r2SCAN meta-GGA gives Au5Sn in R32 (+3% shear strain between [0001] and [1-100]) a reflectance at 589 nm of 72.11 %, an optical constant n at 589 nm of 1.710, an imaginary refractive index (589 nm) of 4.146, an optical constant n at 193 nm of 1.491 and an imaginary refractive index (193 nm) of 1.681.
r2SCAN meta-GGA predicts that orthorhombic MnB4 in Pnnm, No. 58 (uniaxial [100] strain of +2.25%, laterally clamped) has a reflectance at 589 nm of 39.39 %, an optical constant n at 589 nm of 3.840, an imaginary refractive index (589 nm) of 1.385, an optical constant n at 193 nm of 2.088 and an imaginary refractive index (193 nm) of 1.923.
DFT-LDA predicts that hexagonal Mg4Pt2GaPb in P-6m2, No. 187 has a reflectance at 589 nm of 56.60 %, an optical constant n at 589 nm of 3.021, an imaginary refractive index (589 nm) of 3.417, an optical constant n at 193 nm of 1.188 and an imaginary refractive index (193 nm) of 2.062.
DFT (PBEsol) predicts that tetragonal Cu4TeSe5 in I4/m, No. 87 has a reflectance at 589 nm of 65.56 %, an optical constant n at 589 nm of 2.503, an imaginary refractive index (589 nm) of 4.099, an optical constant n at 193 nm of 1.269 and an imaginary refractive index (193 nm) of 1.755.